Simulation summary

Task: estimate the r²SCAN, of the electrons alone, at long wavelengths result for trigonal PbMg2Cl6 (No. 162).
Answer: index of refraction (n) 1.814 and optical anisotropy Δn 0.016